crystal & space group & case & theory & remark & ΔHf [eV atom⁻¹] & experiment \\
\hline
Ag6InGe & Fmmm, #69 & - & BEEF-vdW & - & 0.05 & - \\
Sn3CGe2 & P-4m2, #115 & - & DFT (r2SCAN) & - & 0.46 & - \\
VTi5C6 & C2/m, #12 & - & PET-MAD-S 1.6 (machine-learned potential) & - & -0.98 & - \\
Fe5Pd6Ge & Immm, #71 & - & DFT (r2SCAN) & - & -0.16 & - \\
Ba2SH2 & I4/mmm, #139 & - & DFT (PBEsol) & - & -1.13 & - \\
ScZrNi4Al2 & P-6m2, #187 & - & DFT (r2SCAN) & - & -0.62 & - \\
Hg3HfSe2Br6 & P21/c, #14 & - & DFT (r2SCAN) & doubtful: it includes the strain energy of another functional's geometry & -1.03 & - \\
CdGeAs2 & P-4m2 & - & hybrid DFT (HSE06) & doubtful: it includes the strain energy of another functional's geometry & -0.08 & CdGeAs2 (I-42d): formation enthalpy -64.8 kJ/mol \\
Al5NPAs3 & R3m, #160 & - & DFT (PBEsol) & - & -0.43 & - \\
ordered Sc0.125Al0.75Ga0.125N & P3m1, #156 & - & hybrid DFT (HSE06) & - & -1.43 & - \\
Mn2Co2PdPt5Ni6 & Fmm2, #42 & - & DFT (PBEsol) & - & -0.12 & - \\
Cs3Na3P2 & P3m1 & - & hybrid DFT (HSE06) & - & -0.24 & - \\
CrAg4 & P-1, #2 & - & BEEF-vdW & doubtful: it includes the strain energy of another functional's geometry & 0.25 & - \\
VRe3Te8 & R-3m & - & SCAN+rVV10 & doubtful: it includes the strain energy of another functional's geometry & 0.14 & - \\
InBiSb2S3Te3 & Cm, #8 & Cm-ordered, unlike-pair fraction 67% & SevenNet-0+D3(BJ) (machine-learned potential) & - & -0.31 & - \\
ordered Ba1.5Ca0.5CoO4 & P-3m1, #164 & - & hybrid DFT (HSE06) & not the ground state; doubtful: it includes the strain energy of another functional's geometry & -2.18 & - \\